Calculated properties

Task: estimate the DD-r²SCANH result for PbGe2Br6 (C2/m).
Answer: calculated band-gap energy 5.52 eV

Q: What does HSEsol give for SnSi6C (P-42m) (-2.4% biaxial strain parallel to (001))?
A: The energy difference ΔE with respect to the unstrained lattice is 13.19 meV atom⁻¹ and the average in-plane stress (tensile positive) is -5.015 GPa.

Q: What does rVV10 give for ReSSe (P-3m1)?
A: The volume per atom is 19.3 Å³ per atom.

Task: estimate the r2SCAN result for BaSrGa (F-43m).
Answer: dimensionless electron–phonon coupling λel-ph 0.354 and electron mean free path at 300 K 4.171 nm

Task: estimate the r2SCAN result for HfPd (P4/nmm) (remark: without LO-TO splitting).
Answer: top zone-centre optical mode 156 cm⁻¹

Task: estimate the r2SCAN result for SrHgO2 (P63/mmc) (lattice fixed to that of CaHgO2) (remark: without LO-TO splitting).
Answer: top zone-centre optical mode 816 cm⁻¹

Task: estimate the r2SCAN result for Ag3Ga (Pm-3m) (-1.6% biaxial strain parallel to (111)).
Answer: lowest q = 0 optical phonon frequency ν_opt (minus sign if imaginary) 82.23 cm⁻¹

Task: estimate the rVV10 result for Pd2PtSe6 (R-3).
Answer: volume per atom 21.3 Å³ per atom

Task: estimate the PET-MAD-S 1.6 (machine-learned potential) result for V7Cr (I4/mmm) (remark: without LO-TO splitting).
Answer: top zone-centre optical mode 260 cm⁻¹

Task: estimate the PBEsol result for ordered Sc0.75Al0.25N (I4/mmm) (+1% biaxial strain parallel to (001)).
Answer: volume per atom 10.7 Å³ per atom

Task: estimate the r2SCAN result for ordered RbGaSi0.5Ge0.5 (P-6m2) (+1% biaxial strain parallel to (0001)) (remark: without LO-TO splitting).
Answer: top zone-centre optical mode 344 cm⁻¹

Task: estimate the HSE06 result for Ag2HgSiSe4 (I-42m).
Answer: calculated minimum direct band gap 0.981 eV